First-principles data

## 2H-MoS2 (space group P63/mmc), N on S's site next to Ti on Mo's site, 2H polytype, at the measured lattice, charge -1, Cs symmetry, local vibrational mode: the highest of 5
r²SCAN results
fraction of the mode's kinetic energy localized on the defect's N atom: 0.89
kinetic energy distribution (KED) fraction for one molybdenum atom 1.98 Å from the defect's nitrogen: 0.04
kinetic energy distribution (KED) fraction for one molybdenum atom 1.99 Å from the defect's nitrogen: 0.04
mode KE fraction on one nearby S: 0.02
tilt of the defect N atom's oscillation direction away from the c-axis: 37 deg

## hydroxylated bixbyite In2O3(111), with 3.4 bridging OH per nm², reaction O-InCl2* + H2O → O-InCl(OH)* + HCl (co-reactant's ligand exchange; following O-H* + InCl3 → O-InCl2* + HCl; the grafted In is bonded to one O and one OH of the surface), 1.78 nm² cell
r2SCAN+rVV10 results
zero-point energy correction to the adsorption energy before reaction: 0.07 eV
ZPE contribution to the overall reaction energy, with reactants and products both at infinite separation: -0.07 eV

## cubic scandium trialuminide (space group Pm-3m), L12 structure, P = 8 GPa held constant, (111)[11-2] shear, other stresses relaxed, stress and strain zeroed at the hydrostatic state
r²SCAN results
enthalpy per atom relative to the unsheared state at a shear strain of 1.4%: 1.0 meV/atom
enthalpy per atom relative to the unsheared state at a shear strain of 3.5%: 5.9 meV/atom
enthalpy per atom relative to the unsheared state at a shear strain of 7%: 22.3 meV/atom
enthalpy per atom relative to the unsheared state at a shear strain of 10.5%: 46.6 meV/atom
enthalpy per atom relative to the unsheared state at a shear strain of 14%: 75.4 meV/atom
enthalpy per atom relative to the unsheared state at a shear strain of 17.5%: 105.5 meV/atom

## a-HfO2 on monolayer MoS2, O atom (bonded to 5 Hf at 2.13 to 2.79 Å; 2.3 Å from the defect's centre; 6.1 Å into the amorphous HfO2 from the other interface) at an O vacancy (charge +2; 6.1 Å into the amorphous HfO2 from the interface) in a stack
HSE06 ΔSCF on HSE06+D3(BJ) geometries results
remark: atoms' shifts narrowly missed their lab check; one small model of the interface; includes a wider rearrangement of the stack
O 1s binding energy shift relative to the average inside the defect-free amorphous HfO2: 0.49 eV

## S-doped rutile TiO2 (1 S replacing O in 16 formula units), stress-free, space group Fmm2, the ideal rutile cell's axes a ≤ b
r2SCAN+rVV10 results
remark: not checked against measurements; the rutile cell can't hold a distortion that may lower it; undoped rutile TiO2 comes out much too soft; includes local shifts around the defects
average a-axis polar displacement of titanium atoms: 0.014 Å
average polar displacement of Ti along b: 0.014 Å
mean polar off-centring of titanium along the c axis: 0.000 Å

## vitreous GeSe, reaction Ge-Ge + HF → Ge-F + H-Ge of one molecule with one Ge-Ge bond, typical 2.53 Å Ge–Ge bond, attacked Ge bonded to 2 Se and 2 Ge, leaving Ge to 2 Se and 2 Ge at angles 95°, 108°, 139° to the bond, transition state
r2SCAN+rVV10 results
remark: a learned potential made the glass
partial charge of the attacked germanium from Bader analysis: 0.84 e
QTAIM charge of the leaving Ge atom: 0.60 e
AIM charge on the fluorine atom from the reactant molecule: -0.73 e
net atomic charge of the transferred H from Bader analysis: 0.05 e

## amorphous indium gallium zinc oxide with an atomic ratio of In:Ga:Zn = 3:2:1, In atom (bonded to 5 O; to 6 O without the defect; 2.38 Å from the defect) at an O vacancy holding one H (charge -1; as H on metal; the missing O was bonded to 1 In, 1 Ga and 2 Zn; nearest metals Ga at 1.8 Å, Zn at 1.8 Å, In at 2.4 Å, Zn at 2.4 Å and Ga at 2.6 Å)
HSE06 on r2SCAN geometries results
remark: such values missed their lab check, which had only other elements; a learned potential made the glass; it may ionize in a larger cell; metals trap two of the electrons, and in HSE06 such forms are almost never as stable as charge +1
¹¹⁵In quadrupole coupling C_Q (eQV_zz/h): -153 MHz

## sublimation Na3(C7H18NSi)3(s) → Na3(C7H18NSi)3(g) (C7H18NSi has SMILES CC(C)(C)[N-][Si](C)(C)C), disordered molecular crystal modeled as ordered, space group P-1, 2 formula units in the primitive cell
rev-vdW-DF2 results
remark: this method missed its lab check on differences between like compounds; this functional's sublimation energies depend on the pseudopotentials
static energy of sublimation ΔE_sub, phonons and molecular vibrations excluded: 167.2 kJ mol⁻¹
Δ_subH at 298 K (approximated by static Δ_subE − 2RT): 162.3 kJ mol⁻¹
cohesive energy of the crystal relative to unrelaxed molecules: 176.4 kJ mol⁻¹
negative of the intramolecular strain energy in the crystal: -9.2 kJ mol⁻¹

## α-cristobalite SiO2(101) surface with 4.9 single silanol groups per nm², band of the bend of MoH bonded to three Cl and O (one mode per cell) at the reacting site after the step O-MoCl4* + SiH4 → O-MoHCl3* + SiH3Cl (earlier: MoCl5 binds at O-H and loses Cl as HCl), 1.6 nm² supercell
rev-vdW-DF2 results
remark: such values missed their lab check in r2SCAN+rVV10; the product may have lower forms
harmonic vibrational frequency: 816 1/cm

## Pca2_1 HfO2 (011) slab in vacuum (8 cation layers), polar c axis, 3 NH substituting for O per face in a 37 Å² surface cell
one-shot HSE06 on r2SCAN+rVV10 orbitals and geometries results
remark: not checked against measurements; it may have no barrier to the lower form; sensitive to the arrangement of H; only metastable; the k-mesh can miss a band edge
depth of the bulk conduction band minimum below the vacuum level of the negative polar face: 0.27 eV

## reaction Rh(C2H4)2(Cp)* → Rh(C2H4)2* + (Cp)* on Rh(211) precovered with 11.2 H per nm², 1.78 nm² surface supercell
harmonic transition-state theory on r2SCAN+rVV10//rev-vdW-DF2 results
remark: the same calculation in rev-vdW-DF2 missed its lab check on clean surfaces' barriers; no saddle, as the path falls straight to the products; the slab's lower magnetic state isn't used; may be too fast, as any rise to the separated fragments isn't counted
log₁₀ of the reaction probability per gas-surface collision at 300 °C, without blocking by the layer: 0.0

## SiCl2I(ads) → SiCl2(ads) + I(ads) on Si-terminated Mo5Si3(110)
rev-vdW-DF2 results
remark: not checked against measurements
ΔE_rxn (species adsorbed separately): -1.15 eV

## amorphous indium gallium zinc oxide with an atomic ratio of In:Ga:Zn = 2:3:1, O atom (neighbours Ga at 1.85 Å (which has 4 O), Zn at 2.11 Å (5 O), In at 2.13 Å (6 O), In at 2.24 Å (6 O)), sample 3, generated by quenching, no defect introduced
r²SCAN results
remark: not checked against measurements; a learned potential made the glass
initial-state chemical shift of the O 1s binding energy from its mean in the defect-free film: -0.15 eV

## α-Al2O3(0001) chlorinated to 5.1 terminal Cl and 5.1 bridging OH per nm², C atom (in C4H12NSi; bonded to 2 H, N and C; one of 2 alike) of the adsorbed product of the step O-H* + SiH2(NEt2)2 → O-SiH2(NEt2)* + HNEt2, surface coverage 0.73 nm⁻²
HSE06 ΔSCF on r2SCAN+rVV10 geometries results
remark: not checked against measurements; the product may have lower forms
ΔE_B C 1s (ref. C bonded to 2 H, N and C in gaseous BDEAS): 0.62 eV

## defect complex of an oxygen vacancy and an added hydrogen atom near the a-La2O3/a-SiO2 heterointerface, at a depth of 1.6 Å in amorphous SiO2 from interface 1
HSE06 results
remark: one site in one model; a metastable level; this method missed its lab check
E_t − E_v (0/-1), a-La2O3: 2.81 eV

## indium(III) phosphide, O replacing P, tetrahedral T_d center with net charge +1
PBEsol at r2SCAN's lattice results
average distance between the defect O and its 4 neighbouring In atoms in a supercell of 64 lattice sites sampled at a single k-point: 2.367 Å